hexagonal Ti (P63/mmc), interstitial carbon, P_CH4 = P_H2 = 1 bar, solid solution only, compounds not considered; RPBE on rescaled r2SCAN geometries (remark: the same calculation in r2SCAN missed its lab check on heats of solution; beyond the dilute limit, so only a formal value); log10 of the solubility in C atoms per host atom (100 °C): 13.6; log10 of the solubility in C atoms per host atom (400 °C): 9.9; log10 of the solubility in C atoms per host atom (800 °C): 8.4
(O2)_i in low-density a-InGaZnO4 (ρ = 4.75 g cm⁻³), charge -1, as a superoxide ion, with O bonded to Zn at 1.97 Å, and O bonded to In at 2.51 Å; r2SCAN (remark: a learned potential made the glass); O-O bond length: 1.330 Å; highest harmonic wavenumber of the defect's atoms, with the host held: 1175 cm-1; mean Bader charge of that O: -0.39 e
Sn(tBu)(NMe2)3 adsorbed on α-cristobalite SiO2(101) with 4.9 single silanols per nm², not dissociated, surface concentration 0.61E14 cm-2; rev-vdW-DF2//r2SCAN+rVV10 (remark: the same calculation in r2SCAN+rVV10 missed its lab check); adsorption energy (negative if bound): -1.24 eV
gaseous carbonyl fluoride (COF2), F atom (bonded to C; one of 2 alike), free molecule; r2SCAN ΔSCF on r2SCAN+rVV10 geometries; core-level F 1s binding energy (from the vacuum level, calibrated to one measured line): 695.54 eV; core-level F 1s binding-energy shift (relative to F bonded to H in gaseous HF): 1.23 eV; initial-state part of the F 1s shift (relative to F bonded to H in gaseous HF): 2.36 eV; final-state (screening) part of the F 1s shift (relative to F bonded to H in gaseous HF): -1.13 eV
Cu (Fm-3m), free-standing 1.86 nm thick (111) film, 9 atomic layers, with 9 F atoms/nm² adsorbed in an ordered layer on the top face, 300 K, current along [1-21]; RPBE on rescaled r2SCAN geometries (remark: not checked against measurements); ballistic conductance per width: 23.0 G₀/nm; ballistic conductance per cross-sectional area: 0.934 ×10¹⁵ S/m²; ratio to the bulk's ballistic conductance per area: 0.870; ratio to the bulk's conductivity (at the same constant relaxation time): 0.735; ratio to the clean film's ballistic conductance (along the same crystal direction): 0.889
SiCl3OCH3 adsorbed on Si-terminated TaSi2(10-12); rev-vdW-DF2; zero-point energy change on adsorption: 0.02 eV; net Bader charge on the adsorbate: -0.05 e; work function change on adsorption (one adsorbate per 1.53 nm²): -0.12 eV; highest harmonic wavenumber of the adsorbate: 3028 cm-1
reaction CH3NC(CH3)NCH2* + O* → CH3NC(CH3)NCH* + OH* on the Ru(10-11) surface; r2SCAN+rVV10//rev-vdW-DF2 (remark: not checked against measurements); reaction energy (each species adsorbed separately): -0.01 eV
reaction Mo((CH3)3CN)2(CH3NCH2)(N(CH3)2)* → Mo((CH3)3CN)2(N(CH3)2)* + CH3NCH2* on Mo(111); harmonic transition-state theory on r2SCAN+rVV10//rev-vdW-DF2 (remark: the same calculation in rev-vdW-DF2 missed its lab check on barriers; the barrier may be too low, as DFT didn't follow the whole path); log10 of the forward rate constant in s⁻¹ (200 °C): 11.0; log10 of the forward rate constant in s⁻¹ (300 °C): 11.3; log10 of the forward rate constant in s⁻¹ (400 °C): 11.4; log10 of the backward rate constant in s⁻¹ (300 °C, per site at unit coverages): -0.6
AlN(10-10) with adsorbed NH2 (one per top Al) and H (one per top N), reaction N-AlMe2* + NH3 + NH3 → N-AlMe(NH2)* + CH4 + NH3 (co-reactant's ligand exchange; following N-H* + AlMe3 → N-AlMe2* + CH4; the grafted Al is bonded to one N and one NH2 of the surface), in-plane supercell area 0.93 nm²; rev-vdW-DF2//r2SCAN+rVV10 (remark: r2SCAN+rVV10 missed its lab check on barriers; a higher saddle may lie on the way); activation barrier (from the adsorbed state): 1.90 eV; transition-state energy (relative to the separated reactants): 1.19 eV; reverse barrier (from the adsorbed products): 2.48 eV
Sn(NMe2)4 adsorbed on TiN(111), with a full layer of O in the places of the next N, and H on one O in three, not dissociated, surface concentration 1.08E14 cm-2; r2SCAN+rVV10 (remark: an idealized termination; at best metastable, as a reacted form is lower in r2SCAN+rVV10); deformation energy of the surface: 0.00 eV; deformation energy of the adsorbate: 0.03 eV; interaction energy of the deformed adsorbate and surface: -0.83 eV; nonlocal dispersion term of the adsorption energy: -0.64 eV
diamond cubic Si, tantalum at a substitutional site, charge -1, spin 1, about Td symmetry, nucleus: Si with 4 Si at 2.34 to 2.36 Å, 3.89 Å from the atom with the most spin, mean of 12 alike; DD-PBE0 on HSE06 geometries (remark: the isotropic part lacks core polarization); isotropic ²⁹Si hyperfine coupling a: -28.0 MHz; axial ²⁹Si hyperfine coupling b (A∥ = a + 2b): -0.65 MHz
cleavage of the Si–Si bond in the Si cluster model Si(OH)3-SiH3 by H3PO4 in water, 3 additional explicit water molecules, 1 M etchant, associative mechanism; PBE0-D3(BJ)/SMD//B3LYP-D4 (remark: this method missed its lab check); Gibbs energy barrier at 25 °C (largest rise from the reactants or any minimum reached first): 94.5 kJ/mol; log10 of the Eyring rate per bond in s⁻¹ (25 °C, 1 mol/L of etchant): -3.8
cubic Al (Fm-3m), [011]-oriented step edge on the (100) face, single-layer height, without reconstruction; PBEsol (remark: not checked against measurements; not converged with the slab's thickness or the k-mesh; not resolved from the numerical error); step-step repulsion coefficient A (in an energy per length of A/w² for terraces of width w): 25 meV Å
vapor-phase ligand metathesis of TiF4 with BCl3 giving TiClF3 and BCl2F; ωB97X-D3(BJ); Ti-Cl distance (new bond in the first product): 2.17 Å; Ti-Cl Mayer bond order (new bond in the first product): 1.12; Hirshfeld charge on the Ti in the first product: 0.74 e; B-F distance (new bond in the second product): 1.32 Å; B-F Mayer bond order (new bond in the second product): 1.27; Hirshfeld charge on the B in the second product: 0.25 e
a-In-Zn-O (cation ratio In:Zn = 1:2), O atom (neighbours In at 2.04 Å (which has 4 O), Zn at 2.05 Å (5 O), Zn at 2.06 Å (4 O), In at 2.20 Å (4 O); 2.32 Å from the defect) at an O vacancy holding one H (charge +1; as H on metal; the missing O was bonded to 4 In; nearest metals In at 1.9 Å, In at 2.2 Å, In at 2.5 Å, Zn at 2.9 Å and In at 2.9 Å); r2SCAN (remark: not checked against measurements; a learned potential made the glass; without the cell's charged background, about 0.2 eV higher per unit of positive charge; with the core hole its sign may differ); initial-state O 1s binding-energy shift (relative to its element's mean in the defect-free film): 0.45 eV; initial-state O 1s binding-energy shift (relative to the same atom without the defect): 0.72 eV
Pt (Fm-3m), (111) surface, unreconstructed; r2SCAN+rVV10 on rescaled PBEsol geometries (remark: not checked against measurements); surface energy: 2.02 J/m2; vs observed: Pt (Fm-3m): mean surface energy = 2.28 J/m² (polycrystal)
zinc-blende InAs (F-43m), beryllium substitutional on indium, charge state -1, free-carrier scattering neglected, defect concentration 1 × 10²⁰ cm⁻³; r2SCAN + T-matrix and Boltzmann transport (remark: this method missed its lab check on dopants that give free carriers; the host's gap nearly or wholly closes in this functional); lattice thermal conductivity at 300 K (with only the defect's mass change): 18.7 W/(m K)
amorphous Si3N4 with 4.3 NH2 and 4.3 NH per nm², etch step (*N)2(*NH)Si(NH2) + HF(g) → (*N)2SiF(NH2)···*NH2 (HF adding across the Si-N back bond (to *NH), with a neighbouring group of the surface as the proton's relay), at the Si that starts bonded to N at 1.71, N at 1.71, N at 1.81 and N at 1.85 Å, 1.16 nm² cell; rev-vdW-DF2//r2SCAN+rVV10 (remark: r2SCAN+rVV10 missed its lab check on barriers; a higher saddle may lie on the way; its edge-sharing tetrahedra may be unusually reactive; one patch of a glass that a learned potential made; one site of one small amorphous model; the saddle covers only a later part of the step; the surface is metastable, as it has a lower form); activation barrier (from the start of the path): 1.47 eV; transition-state energy (relative to the separated reactants): 0.55 eV
(0001) slab in vacuum with 2 cation layers cleaved from bulk wurtzite ZnO (space group P6_3mc), bare, faces named by its polarization as cut; HSE06 on r2SCAN+rVV10 geometries (remark: not checked against measurements; the film left that phase as it relaxed, and what it became depends on the search); excess energy per surface area (mean of both faces, relative to the crystal): 0.664 J/m²; energy relative to the bulk wurtzite (P63mc) phase: 374.8 meV per cation; vacuum level at the polarization's positive face minus that at its negative face: -0.02 eV
CCCC* → CCC* + C* on Al/Ni-terminated NiAl(110); rev-vdW-DF2; C-C distance in the transition state (breaking bond): 2.03 Å; magnitude of the transition state's imaginary frequency (rigid slab): 363 cm-1; net Bader charge on the adsorbate in the transition state: -3.37 e; zero-point correction to the forward barrier: -0.05 eV
amorphous In-Ga-Zn oxide (In:Ga:Zn = 5:1:3), O atom (bonded to 3 In and 1 Zn at 1.93 to 2.26 Å), defect-free, quenched sample 4; HSE06 on r2SCAN geometries (remark: such values missed their lab check; a learned potential made the glass); quadrupole coupling C_Q of ¹⁷O: 2.61 MHz
bcc Mo(100) capped with a thin melt-quenched Al2O3 layer, 50 atoms/nm² layer, averaged over 2 samples, 159 Å² surface cell; r2SCAN + Boltzmann transport (remark: this method missed its lab check; a learned potential made the layer; the bare face reconstructs in this cell); diffuseness 1 - p of electron scattering (share of drift momentum lost, 0 if specular): 0.843; added resistivity times thickness per surface of a thick film: 10.79 μΩ cm nm
O3_ads on nickel (111); detailed balance with unit sticking on optB88-vdW//rev-vdW-DF2 (remark: the same calculation in rev-vdW-DF2 missed its lab check on binding energies; a stray imaginary mode, so a lower structure may lie near; some starts fell apart, so it may be short-lived); log10 of the desorption rate constant in s⁻¹ (200 °C): -16.0; log10 of the desorption rate constant in s⁻¹ (300 °C): -10.4; log10 of the desorption rate constant in s⁻¹ (400 °C): -6.5
surface dissociation step CH2NH* + * → CH2N* + H* on Al/Sc-terminated Al3Sc(111); optB88-vdW//rev-vdW-DF2 (remark: not checked against measurements); reaction energy (each species adsorbed separately): 0.00 eV
free-standing (001) slab of tetragonal (P42/nmc) ZrO2 with 6 cation layers, Miller indices referred to a 3.6 × 3.6 × 5.2 Å cell, 1 NH3 adsorbed per 26 Å² surface cell on each side; r2SCAN+rVV10 (remark: not checked against measurements; the film left that phase as it relaxed, and what it became depends on the search; sensitive to the arrangement of H); mean bond length in cation layer 1 (counted from the face with the higher vacuum level): 2.135 Å; mean bond length in cation layer 2 (counted from the face with the higher vacuum level): 2.142 Å; mean bond length in cation layer 3 (counted from the face with the higher vacuum level): 2.146 Å; mean bond length in cation layer 4 (counted from the face with the higher vacuum level): 2.147 Å; mean bond length in cation layer 5 (counted from the face with the higher vacuum level): 2.140 Å; mean bond length in cation layer 6 (counted from the face with the higher vacuum level): 2.131 Å
F on O's site in amorphous In-Ga-Zn oxide (In:Ga:Zn = 2:1:2), at an O site originally bonded to Zn at 1.98 Å, In at 2.08 Å, In at 2.09 Å, Fermi level at the conduction band minimum, against ½F2 and ½O2; DD-PBE0 (remark: a learned potential made the glass; not checked against measurements; one site in one model); formation energy (charge +1): -1.03 eV; formation energy (charge -1): -0.09 eV
ferroelectric orthorhombic HfO2, complex of a fluorine substitutional on oxygen and a nitrogen substitutional on oxygen, most stable geometry for each charge state; r2SCAN (remark: not checked against measurements); lowest principal value of the elastic dipole (positive if it expands the crystal) (charge -2, Fermi level at the valence band top): 2.0 eV; middle principal value of the elastic dipole (positive if it expands the crystal) (charge -2, Fermi level at the valence band top): 10.4 eV; highest principal value of the elastic dipole (positive if it expands the crystal) (charge -2, Fermi level at the valence band top): 21.3 eV
wurtzite-phase AlN(0001) film with top and bottom IrAl(110) electrodes shorted together, 8 cation planes thick, CsCl-type IrAl strained to fit the film, abrupt single-domain model, polarized from bottom to top, with one N moved from the film's outermost layer into the electrode at the bottom interface, one per 83 Å², neutral cell; PBEsol with a finer k-mesh on r2SCAN+rVV10 geometries (remark: not checked against measurements; the electrode is strained by up to 5.8%; an electrode reconstructed); energy to move that N into the electrode: 3.18 eV
amorphous phase of In-Ga-Zn-O with 4:1:1 cation stoichiometry, O atom (bonded to 2 In, 1 Ga and 1 Zn; 2.70 Å from the defect) at an O vacancy (charge +2; the missing O was bonded to 3 In and 1 Ga; nearest metals In at 2.2 Å, In at 2.3 Å, In at 2.4 Å, Ga at 2.4 Å and In at 3.1 Å); r2SCAN (remark: such values missed their lab check; a learned potential made the glass); quadrupole coupling C_Q of ¹⁷O: -2.43 MHz; field-gradient asymmetry η: 0.10
amorphous phase of In-Ga-Zn-O with 1:1:4 cation stoichiometry, In atom (bonded to 5 O; to 6 O without the defect; 2.69 Å from the defect) at interstitial H (charge -1; as a hydroxyl; nearest metals Zn at 2.2 Å, Zn at 2.7 Å, In at 2.7 Å, Zn at 2.7 Å and Zn at 2.8 Å); LAK on r2SCAN geometries (remark: such values missed their lab check, which had only other elements; a learned potential made the glass; it may ionize in a larger cell; metals trap two of the electrons, and in HSE06 such forms are almost never as stable as charge +1; the sign means little, as η is near 1); quadrupole coupling C_Q of ¹¹⁵In: 149 MHz
amorphous Al2O3 with 7.2 OH per nm², reaction C2H3O2* + H2 → AcOH + H* at a full inhibitor layer of acetic acid (bound by AcOH + OH* → C2H3O2* + H2O; 5.4 per nm²), 1.11 nm² cell, gas at 10 Pa; transition-state theory on ωB97M-V//r2SCAN+rVV10 (remark: r2SCAN+rVV10 missed its lab check on layers' densities and losses; one patch of a glass that a learned potential made; the reference surface relaxed to a lower form; the slab has a lower form); Arrhenius activation energy of the reaction from the adsorbed state (250 °C): 1.53 eV; log10 of the rate constant of the reaction from the adsorbed state in s⁻¹ (250 °C): -4.5; log10 of the reverse rate constant in s⁻¹ (250 °C): 12.3; Arrhenius activation energy of desorption of the gaseous product (250 °C): 0.53 eV; log10 of the rate constant of desorption of the gaseous product in s⁻¹ (250 °C): 13.0; log10 of the reaction probability per collision (250 °C): -17.4
substrate-free Hf0.5Zr0.5O2 film with a thickness of 6 cation layers, cut parallel to the (100) plane of the polar Pca21 crystal, polarization along the c axis, alternating Hf/Zr layers, coverage of 1 NH3 per 26 Å² on each surface; r2SCAN+rVV10 (remark: not checked against measurements); mean bond length of NH2 bound to 2 cations (at the polarization's positive face): 2.24 Å; mean Bader charge of NH2 bound to 2 cations (at the polarization's positive face): -0.57 e; mean bond length of O bound to 2 cations (at the polarization's positive face): 2.01 Å; mean Bader charge of O bound to 2 cations (at the polarization's positive face): -1.26 e; mean bond length of O bound to 3 cations (at the polarization's positive face): 2.15 Å; mean Bader charge of O bound to 3 cations (at the polarization's positive face): -1.35 e